Simulation summary

- δ-WN in P-6m2, (11-20) surface, film thickness 7.2 Å: r2SCAN+rVV10 density of states within about 0.2 eV of the Fermi energy 0.546 states/eV per atom
- CeTiS2 in R-3m, (11-20) surface, film thickness 5.6 Å: MACE-MPA-0 (machine-learned potential) surface formation energy 0.7 J/m²
- CdI2-type SnSe2, two-dimensional crystal, 4-layer: TPSS calculated E_g^dir 0.946 eV; vs experiment: bulk SnSe2 (CdI2 type, P-3m1): smallest direct gap 1.62 eV (single crystal, 300 K, forbidden direct transitions, optical absorption edge)
- AlGaO3 in R3c, neutral Al vacancy, 40-atom cell: PBE+D3(BJ) net spin magnetisation per cell 2.999 Bohr magnetons, maximum site-projected spin moment 0.367 Bohr magnetons